Calculated properties

crystal  symmetry  case  method  remark  result
layered hexagonal (held flat) Al0.67Sc0.33N with Ca on 6.25% of the cation sites and compensating vacancies on 2.08% of the N sites  -  stress-free, one quasi-random Al29Sc16Ca3N47 cell  HSE06 on r²SCAN+rVV10 geometries  not checked against measurements  energy relative to the wurtzite phase 63.0 meV per formula unit
the gas-phase reaction [Zn(OMe)2]2 → 2 Zn(OMe)2  -  -  ωB97M-V//PBE0-D3(BJ)  not checked against measurements  dissociation enthalpy (T = 298 K) 168.2 kJ mol⁻¹; Gibbs free energy of reaction at 298 K and 1 bar 120 kJ mol⁻¹; Gibbs free energy of reaction at 500 K and 1 bar 84 kJ mol⁻¹; Gibbs free energy of reaction at 700 K and 1 bar 49 kJ mol⁻¹
Y5S7  C2/m  r2SCAN structure, axes b < c < a  HSE06  -  ρ×λ figure of merit (constant mean free path, from the isotropic average of the conductivity tensor) 64.2 ×10⁻¹⁶ Ω m²
MgAl₂O₄ in the amorphous state  -  reaction Al-O + H2O → Al-OH + H-O of one molecule with one Al-O bond, for cleavage of one 1.83 Å bond selected for a low transition-state energy, where the attacked Al has 4 O neighbors and the departing O has 3 Al neighbors, with angles of 112° and 131° to the bond at that O  rev-vdW-DF2 on r²SCAN+rVV10 geometries  the same calculation in r2SCAN+rVV10 missed its lab check on reaction energies; a learned potential made the glass; other bonds change too; the search is unsure in glasses with a metal; includes a lasting rearrangement of the glass  reaction energy ΔE referenced to the isolated molecule and the bare glass, negative if favorable -0.43 eV
nickel monoaluminide  Pm3̄m, No. 221  bromine trapped by the aluminum vacancy, Br coordination: 8 Ni + 6 Al  r²SCAN  -  minimum Br-Ni distance 2.59 angstrom; minimum Br-Al distance 2.93 angstrom; off-centre distance of bromine from the closest ideal aluminum site (vacated) 0.00 angstrom
a-InGaZnO₄ (cooling rate 270 K/ps)  -  O atom (bonded to 2 In and 2 Zn; 3.70 Å from the defect) at an O vacancy (charge 0; the missing O was bonded to 1 In, 1 Ga and 1 Zn; nearest metals Ga at 1.6 Å, In at 2.4 Å, Zn at 2.5 Å, Zn at 2.8 Å and In at 3.0 Å)  r²SCAN  not checked against measurements; a learned potential made the glass; it may ionize in a larger cell; with the core hole its sign may differ  initial-state O 1s core-level binding energy shift relative to the O average in the defect-free film 0.00 eV; initial-state O 1s core-level shift (CLS) from the same atom's binding energy in the pristine structure -0.01 eV
B-doped Σ3 (112)[11̄0] symmetric tilt grain boundary of fcc Ir  -  areal solute density 1/0.72 nm⁻²  r²SCAN  only its sign was checked against measurements  Rice-Wang strengthening energy per solute atom (positive = strengthening, negative = embrittling), solute in its most stable site on either fracture surface -0.49 eV; segregation-induced change in ideal work of fracture per unit area, solute at its most stable site on either fracture surface -0.11 J/m^2
Rh2Si  Pnma  (111) surface, outer planes as cut: Rh/Rh/Rh/Rh at depths of 0.0/0.1/0.3/0.5 Å, axes: 5.5 × 3.9 × 7.4 Å  rev-vdW-DF2  not checked against measurements  surface formation energy (at mid-range chemical potentials) 2.49 J/m^2; surface formation energy (Si-poor limit) 2.42 J/m^2; surface formation energy (Si-rich limit) 2.56 J/m^2
the reaction CCHCHO* + O* → CCHCO* + OH* on Cu(111)  -  -  harmonic transition-state theory on rev-vdW-DF2  this method missed its lab check on barriers  200 °C forward rate constant per site at unit coverages, log10(k/s⁻¹) 3.3; 300 °C forward rate constant per site at unit coverages, log10(k/s⁻¹) 5.2; 400 °C forward rate constant per site at unit coverages, log10(k/s⁻¹) 6.6; log10 of the site-normalized backward rate constant in s⁻¹ at unit coverages, 300 °C 5.7
aqueous B(OH)F-OSi(OH)₃ + H2O reaction with H₃PO₄ assistance (B-O cleavage, borosilicate glass cluster model)  -  with 3 extra explicit water molecules and 1 M etchant, via an associative route other than the lowest route identified  ωB97M-V/SMD//B3LYP-D4  this method missed its lab check  Gibbs free energy barrier at 25 °C (largest rise from the reactants or any preceding minimum) 58.7 kJ mol⁻¹
3C-silicon carbide  F4̄3m, No. 216  carbon-site chlorine (ClC), at the chemical-potential limit giving the lowest formation energy, Δμ(Cl) = -1.8 eV, Δμ(C) = -0.59 eV (elemental references)  r²SCAN with HSE06 band edges  not converged with the cell's size; not checked against measurements  E_form at the VBM (q = +2) 2.56 eV; E_form at the VBM (q = +1) 4.35 eV
free-standing (001) slab of monoclinic (P21/c) ZrO₂ with 12 cation layers  -  no adsorbates  r²SCAN+rVV10  not checked against measurements; the k-mesh can miss a band edge  average bulk-based EA of the two surfaces 3.42 eV
HfO⁻ + F dissociation channel of electron attachment to an isolated HfOF molecule  -  -  B2GP-PLYP-D3(BJ)//ωB97X-D3(BJ)  not checked against measurements  thermochemical threshold at 0 K 5.32 eV
clean (111) surface of platinum  -  reaction Hf(NMe2)4 → Hf(NMe2)3* + NMe2* (Hf(NMe2)4 = tetrakis(dimethylamido)hafnium) at a full inhibitor layer of 3-hexyne (bound by hexyne → C6H9* + ½ H2; 3.0 per nm²), less one molecule per cell,, 1.67 nm² slab cell, gas phase at 10 Pa  transition-state theory on r²SCAN+rVV10  not checked against measurements; an unconfirmed saddle; with estimated vibrations  log10 of the prefactor of the reaction from the adsorbed state in s⁻¹ at 250 °C 7.9; log10 of the forward rate constant from the adsorbed state (s⁻¹) at 250 °C -7.9
reaction MoH(EtCp)2* → Mo(EtCp)2* + H* on Mo(110)  -  -  harmonic transition-state theory on RPBE//rev-vdW-DF2  -  log10(kf/s⁻¹) at 200 °C 13.0; log10(kf/s⁻¹) at 300 °C 13.1; log10(kf/s⁻¹) at 400 °C 13.1; log10 of the site-normalized backward rate constant in s⁻¹ at unit coverages, 300 °C 11.2
fluorinated wurtzite ZnO(10-10), with 11.9 F per nm²  -  band of the antisymmetric Zn-O stretch of O bonded to four Zn (mixed with the skeletal bend at Zn bonded to two F and two O; skeletal bend at Zn bonded to F and three O; 8 modes per cell), cell area 1.3 nm²  rev-vdW-DF2  such values missed their lab check in r2SCAN+rVV10  intensity-weighted average harmonic wavenumber 498 cm-1
gas-phase dissociative ionization e⁻ + Si(nPr)Cl3 → SiCl3 + nPr⁺ (rearranged) + 2 e⁻  -  -  PBE0-D3(BJ)//ωB97X-D3(BJ)  not checked against measurements  thermochemical threshold at 0 K 10.92 eV
*CCHCHCO → *CCHCHC + *O on Rh(111) predosed with oxygen to 6.0 atoms nm⁻²  -  surface cell area 1.01 nm²  optB88-vdW//rev-vdW-DF2  the same calculation in rev-vdW-DF2 missed its lab check on clean surfaces' barriers; the layer rearranges into a higher form than its reference, and a lower one may exist  activation barrier relative to the adsorbed reactant 2.25 eV; reverse barrier height, Eb,rev, from products at infinite separation on the surface 1.59 eV; difference in gas-referenced transition-state energy between the covered and clean surfaces (covered − clean) 1.42 eV
zinc-blende InP  F-43m  Sb on In's site, charge +1, 1 unpaired electron, no free-carrier scattering, 1e20 defects/cm³, 300 K, relaxation-time approximation  PBEsol (partly with r²SCAN force constants) + T-matrix and Boltzmann transport  the same calculation in r2SCAN missed its lab check on dopants that give free carriers; the defect's scattering is probably a little low; leaves out scattering by the defect's spin or reorientation; from a small supercell, whose images affect the defect strongly  upper cutoff frequency for 50% of the cumulative phonon thermal conductivity 1.2 THz; phonon mean free path ℓ at which the normalised accumulated κ is 50% 200 nm
silicon  -  boron–cobalt complex (B_Si–Coᵢ), charge 0, spin 1, about C3v symmetry, nucleus: B with 4 Si at 2.09 to 2.15 Å and 1 Co at 2.17 Å, part of the defect, 2.17 Å from the atom with the most spin  HSE06  in a test radical the isotropic part was over 25% off the all-electron value  a_iso(¹¹B) 2.12 MHz; ¹¹B anisotropic hyperfine constant b (A∥ = a + 2b) 0.74 MHz
short-circuited Ru(0001)/Hf₀.₅Zr₀.₅O₂(111)/Ru(0001) capacitor with a polar Pca2_1 film  -  6 cation planes thick, ordered alloy, hcp Ru strained to fit the film, abrupt single-domain model, polarization counted from cubic fluorite, with Nb in place of all the outermost cations and 1/2 O added for each outermost cation at its top interface, polarized toward the top interface  TASK on r²SCAN+rVV10 geometries  not checked against measurements; the film became distorted at an interface  out-of-plane electric field E_film (negative if opposed to the polarization P) -0.8 MV/cm
hydroxylated α-Al2O3(0001), with 15.3 bridging OH per nm²  -  Ga atom (in C2H6Ga; bonded to 2 C, and to 2 O of the surface) of the adsorbed product of the step O-H* + GaMe3 → O-GaMe2* + CH4, coverage 0.73 per nm²  r²SCAN on r²SCAN+rVV10 geometries  the product may have lower forms  Ga Bader charge (ground state) 1.52 e; atoms-in-molecules (AIM) charge on Ga with the core vacancy present and its charge counted 1.83 e; change in adsorbate Bader electron population from the ground state to the core-hole state (overestimates electron transfer) 0.27
aluminum  -  zirconium–vacancy pair (ZrAl–VAl), in the most stable geometry along its diffusion pathway  PBEsol  this method missed its lab check  relaxation volume 1.5 Å³
aluminum nitride  -  interstitial titanium (Tiᵢ)  DD-RSH-CAM  a lower state may be missing; this method missed its lab check on levels  emission FWHM at room temperature for electron capture in charge state +3 0.70 eV
HCl adsorbed on Al-terminated RuAl(100) precovered with 20.5 O per nm²  -  1.07 nm² cell  optB88-vdW//rev-vdW-DF2  the same calculation in rev-vdW-DF2 missed its lab check on clean surfaces; the surface itself rearranges; the layer has a lower arrangement that the search missed; may include a further rebuilding of the surface  energy of adsorption (negative = exothermic) -0.42 eV; ΔΔE_ads vs. clean surface (positive = weaker binding) -0.11 eV
amorphous In-Ga-Zn oxide (In:Ga:Zn = 10:1:1)  -  Zn atom (bonded to 4 O; to 5 O without the defect; 2.43 Å from the defect) at an O vacancy holding one H (charge +1; as H on metal; the missing O was bonded to 3 In and 1 Zn; nearest metals In at 2.1 Å, In at 2.2 Å, Zn at 2.4 Å, In at 2.8 Å and In at 3.4 Å)  HSE06 on r²SCAN geometries  such values missed their lab check; a learned potential made the glass  electric quadrupole interaction constant C_Q(⁶⁷Zn) 30.1 MHz
an intermediate of the gas-phase ligand exchange WOCl4 + Al(N(CH3)2)3 → WO(N(CH3)2)Cl3 + Al(N(CH3)2)2Cl  -  singlet, with both the old and the new bonds  ωB97X-V  -  interatomic distance R(W-Cl) for the bond cleaved during the reaction 2.73 angstrom; Mayer bond order for the tungsten–chlorine bond that undergoes cleavage in the reaction 0.42; interatomic distance R(Al-N) for the bond cleaved during the reaction 2.03 angstrom; Mayer bond order for the aluminum–nitrogen bond that undergoes cleavage in the reaction 0.54; W-N bond distance (bond that forms during the reaction) 2.18 angstrom; Mayer bond index of the W-N bond that the reaction creates 0.66
gaseous MoO2(NEtMe)  -  name: (ethylmethylamido)dioxomolybdenum  ωB97M-V//ωB97X-D3(BJ)  not checked against measurements  vertical IE 8.35 eV; first adiabatic ionization energy 8.03 eV; vertical electron affinity (VEA) 1.48 eV; electron affinity E(optimized neutral) − E(optimized anion) 1.64 eV; VDE of the anion 1.69 eV
perovskite cell of 4 SrTiO₃ units with 1 of its strontium atoms replaced by barium  -  (001) film at -2% biaxial strain, space group Cmm2  LDA  not checked against measurements; for one orientation of the dopants  E(strained) − E(stress-free) 49.8 meV per formula unit; average in-plane stress (tensile positive) -6.9 GPa
rutile TiO2  -  (111) film at -0.5% biaxial strain, space group C2/m, the ideal rutile cell's axes a ≤ b  r²SCAN+rVV10  not checked against measurements  unit-cell dimension a 4.567 angstrom; b 4.567 angstrom; unit-cell dimension c 2.952 angstrom; formula unit volume Vfu 30.79 Å³; max. cell-angle deviation from 90° 0.3 degrees
amorphous In-Ga-Zn oxide (In:Ga:Zn = 2:1:2)  -  O atom (of those within 4 Å) whose 1s level changes most at interstitial H (charge -1)  r²SCAN ΔSCF  not checked against measurements; a learned potential made the glass; without the cell's charged background, about 0.2 eV higher per unit of positive charge; some sites aren't minima in HSE06; some sites include a lasting rearrangement of the glass; most sites probably have a lower form  O 1s core-level shift (CLS) averaged over 16 sites and referenced to the mean O binding energy in the defect-free film -0.46 eV; O 1s binding energy minus its mean over O atoms in the defect-free film, lowest of 16 sites -0.84 eV; O 1s core-level shift (CLS) from the mean O 1s BE of the defect-free film, maximum across 16 sites 0.11 eV; average O 1s binding energy shift of the 3 O atoms coordinated by 3 In, with respect to the O average in the defect-free film -0.66 eV; O 1s XPS binding-energy shift from the element's average in the defect-free film (mean over the 3 sites with a bonding environment of 1 In, 1 Ga and 1 Zn) -0.79 eV; mean O 1s binding-energy shift of the 3 sites coordinated by 1 In and 3 Zn, referenced to the mean for O in the defect-free film -0.42 eV
monoclinic hafnia  -  nitrogen–tin complex (NO–SnHf), charge -1, on the O site with 4 Hf at 2.14 to 2.25 Å, atom: Sn with 6 O at 2.05 to 2.54 Å and 1 N at 2.06 Å, part of the defect  r²SCAN  -  net Bader charge on Sn in the ground state 2.46 e